DFT results

H_O-doped α-Ga2O3 (R-3c) at 4.17% O-site occupancy (2.6×10^21 cm^-3), periodic array of neutral dopants, at the undoped r2SCAN lattice, no spin-orbit coupling by LAK on r2SCAN geometries (remark: not checked against measurements; its carriers are neither clearly free nor bound) => shift of the valence band edge on doping (aligned at the host's cores) -0.073 eV, spectral weight kept by the valence band edge 86 %, share of the valence band edge on H 0.2 %, shift of the conduction band edge on doping (aligned at the host's cores) 0.306 eV, spectral weight kept by the conduction band edge 90 %, share of the conduction band edge on H 2.6 %
BP (F-43m) with a substitutional oxygen concentration of 2.7×10²¹ cm⁻³ (6.25% of the phosphorus sublattice), periodic array of neutral dopants, at the undoped r2SCAN lattice, site symmetry 3m, no spin-orbit coupling by DFT-r2SCAN (remark: not checked against measurements) => shift of the valence band edge on doping (aligned at the host's cores) -0.159 eV, spectral weight kept by the valence band edge 73 %, share of the valence band edge on O 2.7 %, spin splitting of the valence band edge (minority minus majority) -0.067 eV, shift of the conduction band edge on doping (aligned at the host's cores) 0.058 eV, spectral weight kept by the conduction band edge 59 %
2H-WS2 (P63/mmc) with Mo on 4.17% of the W sites (7.7×10²⁰ cm⁻³), bulk layered crystal, periodic array of neutral dopants, at the undoped r2SCAN+rVV10 lattice, no spin-orbit coupling by HSE06 on r2SCAN+rVV10 geometries (remark: not checked against measurements) => shift of the valence band edge on doping (aligned at the host's cores) -0.008 eV, spectral weight kept by the valence band edge 100 %, share of the valence band edge on Mo 3.9 %, shift of the conduction band edge on doping (aligned at the host's cores) -0.012 eV, spectral weight kept by the conduction band edge 97 %, share of the conduction band edge on Mo 9.7 %
Cl_O-doped α-Ga2O3 (R-3c) at 4.17% O-site occupancy (2.6×10^21 cm^-3), periodic array of neutral dopants, at the undoped r2SCAN lattice, no spin-orbit coupling by HSE06 on r2SCAN geometries (remark: not checked against measurements) => shift of the valence band edge on doping (aligned at the host's cores) -0.030 eV, spectral weight kept by the valence band edge 93 %, share of the valence band edge on Cl 4.2 %, shift of the conduction band edge on doping (aligned at the host's cores) -0.195 eV, spectral weight kept by the conduction band edge 97 %, share of the conduction band edge on Cl 1.9 %